Calculated properties

Calculations on a neutral Al-on-Zr antisite (14-fold site) in Zr6FeAl2 (space group P-62m) (27-atom cell, from the pure elements) with DFT (LDA) (remark: doubtful: it includes the strain energy of another functional's geometry) yield a formation energy of -0.2 eV. With hybrid DFT (HSE06), we obtain for a (11-20)-oriented surface of BaOsF6 (space group R-3m, No. 166) (film 3.8 angstroms in thickness) a surface energy of 0.2 J/m². Calculations on NbCrB2 (space group Pm, No. 6) with DFT (r2SCAN) yield a lattice constant a of 3.126 Å, a lattice constant b of 3.032 Å, a lattice constant c of 4.454 Å, a density of 6.994 g/cm³, a mean distance to the nearest neighbour of 2.039 Å and a mean distance from Nb to its 7 nearest neighbours of 2.349 Å. Calculations on a (10-10)-oriented surface of Ti3TaSn2 (space group P-3m1, No. 164) (film 8.1 angstroms in thickness) with EV93 yield a work function of 3.8 eV.